Computed values

rev-vdW-DF2 gives the reaction MoO2(acac)2* → MoO(acac)2* + O* on Mo(110) precovered with 3.4 C2H5 per nm² (1.75 nm² cell, acac: acetylacetonate) a Mo–O distance in the transition state, breaking bond of 3.07 Å, a magnitude of the imaginary vibrational wavenumber at the saddle point, slab kept rigid of 186 cm-1, a net adsorbate charge at the transition state from Bader analysis of -2.84 e and an E_ZPE(TS) − E_ZPE(IS) of -0.02 eV.